Mg2GaAs [#166] by DFT-r2SCAN => mean Bader basin volume (Mg) 6.9 Å³, mean Bader basin volume (Ga) 29.0 Å³, mean Bader basin volume (As) 43.3 Å³